Computed values

Compound  Case  Functional  Remark  Diffuse scattering fraction 1 - p (0 for specular scattering)  Slope of film resistivity versus inverse thickness per surface, thick-film limit [μΩ cm nm]  Diffuse fraction (1 − p) for the unrelaxed atomic positions, 0 for mirror-like reflection  Slope of film resistivity versus inverse thickness per surface, thick-film limit, if surface scattering were fully diffuse [μΩ cm nm]
flat, uncovered fcc-Ir(100) surface without adsorbates  primitive surface cell  PBEsol + Boltzmann transport  the same calculation in r2SCAN missed its lab check  0.276  2.02  0.282  7.34